Computed values

[DD-r²SCANH] chalcopyrite CdSnP2 (space group I-42d), Bi substituting for P, 1 in 16: theoretical widest gap in the density of states around EF = 0.990 eV, theoretical energy separation between the highest filled and lowest empty states = 0.990 eV; vs observed: undoped CdSnP2 (I-42d): band gap 1.2 eV
[DFT-LDA] PtTe5 (space group P2/m): theoretical bandgap = 0.00 eV
[WC] Nb2IrPd, (110) film, about 8 Å thick, with Ta for the outermost Nb: mean density of states in a window of roughly ±0.2 eV centred on EF = 0.849 states/eV per atom
[r²SCAN] BeCdGe2As4 (space group I-4), neutral antisite As on the Cd sublattice (AsCd), 32-site supercell, all Δμ = 0 relative to the elemental phases (remark: doubtful): formation energy = 2.31 eV
[BEEF-vdW] K2IrO4 (space group C2/m), (001) surface, 11.6 Å film: mean density of states in a window of roughly ±0.2 eV centred on EF = 0.567 states/eV per atom, spin polarization around the Fermi energy = 97.60 %, maximum local spin moment = 0.480 μ_B
[r²SCAN+SOC] Sn2Ge7Si3 (space group Cm), Al incorporated on the Sn sublattice (AlSn) (next to 3 Ge and 1 Si), 1/6 substitution (remark: doubtful: it includes the strain energy of another functional's geometry): energy of substitution = -0.33 eV
[HISS] Mg2Al2Se3Te2 (space group P-3m1), atomically thin sheet, number of layers: 1: ionization energy = 5.92 eV
[HSE] Cs3Y3Zn3BiSe8 (space group Cmcm), two solute atoms far from each other (remark: doubtful): theoretical widest gap in the density of states around EF = 1.828 eV
[HSE] La4N2O(11-20) surface (space group R-3m), slab thickness = 3.6 Å (remark: doubtful: it includes the strain energy of another functional's geometry): γ_surf = 0.50 J m-2
[r²SCAN] RuPd2Pt6 (space group Immm) (remark: doubtful): total magnetic moment per atom = 0.00 μ_B/atom
[GGA-PBEsol] HfV3 (space group Fm-3m): mean density of states in a window of roughly ±0.4 eV centred on EF = 1.709 states/eV per atom, Voigt–Reuss–Hill shear modulus = 23.02 GPa, Young's modulus E in the Hill approximation = 65.93 GPa, Poisson's ratio from the Hill-averaged bulk and shear moduli = 0.432, vL (polycrystal) = 4.556 km/s, S-wave velocity of the polycrystalline material = 1.577 km/s
[r²SCAN+D4] RaZnPF(101) surface (space group P4/nmm), slab thickness = 7.6 Å: γ_surf = 0.66 J m-2
[GGA-PBEsol] RuCu4Al2 (space group I4mm): theoretical bandgap = 0.00 eV
[HSE06+D3(BJ)] TiSn2PtS8 (space group P2/m): mean density of states in a window of roughly ±0.4 eV centred on EF = 0.046 states/eV per atom
[r²SCAN] Sr4SbTe2Cl (space group I4/mmm) (remark: doubtful): CBM effective mass = 0.38 m_0
[AM05] Pt6AuGa (space group P4/mmm): mean density of states in a window of roughly ±0.4 eV centred on EF = 0.878 states/eV per atom